{"compound": "monoclinic Hf2Zr2Se5Te3", "space_group": "Pm, no. 6", "system": "-1.2% (100) biaxial strain", "method": "PBE+D3(BJ)", "electronic DOS in a window of about ±0.4 eV centered on the Fermi energy [states/eV per atom]": 0.240, "total energy per atom referenced to zero strain [meV per atom]": 1.992, "average in-plane normal stress (+ tensile, − compressive) [GPa]": -0.985}
{"compound": "monoclinic TaMo3S5Se3", "space_group": "Pm, no. 6", "system": "ε_[001] = +1.5%, uniaxial", "method": "PBE+D3(BJ)", "electronic DOS in a window of about ±0.4 eV centered on the Fermi energy [states/eV per atom]": 0.235, "total energy per atom referenced to zero strain [meV per atom]": 0.554, "uniaxial stress (tension positive) [GPa]": 0.877}
{"compound": "orthorhombic Ru2RhCo", "space_group": "Pmm2, no. 25", "system": "ε_biax = +3% in the (001) plane, all other strains zero", "method": "DFT-PBEsol", "electronic DOS in a window of about ±0.4 eV centered on the Fermi energy [states/eV per atom]": 1.271, "maximum local spin moment [μ_B]": 1.361, "average in-plane normal stress (+ tensile, − compressive) [GPa]": 18.40}
{"compound": "hexagonal MgCo6Sn6", "space_group": "P6/mmm, no. 191", "method": "DFT (r2SCAN)", "electronic DOS in a window of about ±0.4 eV centered on the Fermi energy [states/eV per atom]": 0.807}
{"compound": "orthorhombic W5MoN6", "space_group": "Imm2, no. 44", "method": "DFT-PBEsol", "electronic DOS in a window of about ±0.4 eV centered on the Fermi energy [states/eV per atom]": 0.509}
{"compound": "Ge6C5", "space_group": "C2/m", "method": "DFT-PBE", "electronic DOS in a window of about ±0.4 eV centered on the Fermi energy [states/eV per atom]": 0.254}
{"compound": "hexagonal MgCdC12", "space_group": "P6/mmm, no. 191", "system": "at 20 GPa", "method": "DFT-PBE", "electronic DOS in a window of about ±0.4 eV centered on the Fermi energy [states/eV per atom]": 0.179}
{"compound": "hexagonal Zr4AlC3", "space_group": "P6_3/mmc, no. 194", "method": "DFT-PBE", "electronic DOS in a window of about ±0.4 eV centered on the Fermi energy [states/eV per atom]": 0.264}
{"compound": "monoclinic Zr3CN2", "space_group": "C2/m, no. 12", "system": "C2/m ordering, 56% unlike pairs", "method": "DFT (LDA)", "electronic DOS in a window of about ±0.4 eV centered on the Fermi energy [states/eV per atom]": 0.281}
{"compound": "orthorhombic Re2S3Te", "space_group": "Imm2, no. 44", "system": "using the W2S3Te cell parameters", "method": "PBE+D3(BJ)", "electronic DOS in a window of about ±0.4 eV centered on the Fermi energy [states/eV per atom]": 0.588}
{"compound": "trigonal TaSi5C6", "space_group": "P3m1, no. 156", "system": "-0.8% (11-20) biaxial strain", "method": "DFT (r2SCAN)", "electronic DOS in a window of about ±0.4 eV centered on the Fermi energy [states/eV per atom]": 0.154, "total energy per atom referenced to zero strain [meV per atom]": 2.434, "average in-plane normal stress (+ tensile, − compressive) [GPa]": -4.379}
{"compound": "TiTa3Co8", "space_group": "P-4m2", "system": "-2% biaxial strain in the (001) plane", "method": "DFT-PBEsol", "electronic DOS in a window of about ±0.4 eV centered on the Fermi energy [states/eV per atom]": 1.368, "spin polarisation near the Fermi level [%]": -8.97, "maximum local spin moment [μ_B]": 0.280, "average in-plane normal stress (+ tensile, − compressive) [GPa]": -9.184}
{"compound": "TaNbC2", "space_group": "Pmm2", "method": "DFT (LDA)", "electronic DOS in a window of about ±0.4 eV centered on the Fermi energy [states/eV per atom]": 0.745}
{"compound": "Ta4Nb3C7", "space_group": "R-3m", "system": "-1.5% biaxial strain in the (0001) plane", "method": "DFT-PBE", "electronic DOS in a window of about ±0.4 eV centered on the Fermi energy [states/eV per atom]": 0.326}
{"compound": "orthorhombic RuCoNi2Si8", "space_group": "Cmmm, no. 65", "method": "LDA (VWN)", "electronic DOS in a window of about ±0.4 eV centered on the Fermi energy [states/eV per atom]": 0.286}
{"compound": "trigonal Ti4SSe7", "space_group": "P3m1, no. 156", "method": "r2SCAN+rVV10", "electronic DOS in a window of about ±0.4 eV centered on the Fermi energy [states/eV per atom]": 0.441}